DFT results

## Ti₃S (space group No. 182), at the lattice parameters of Zr₃S
SevenNet-0 (machine-learned potential) results
remark: doubtful: it relaxed to a cell whose proportions differ from the given one's by over 8%
G_Hill: 16.90 GPa
E_Hill: 42.26 GPa
single-crystal elastic constant C11: 43.20 GPa
single-crystal elastic constant C12: 21.12 GPa
single-crystal elastic constant C13: 14.13 GPa
single-crystal elastic constant C33: 71.79 GPa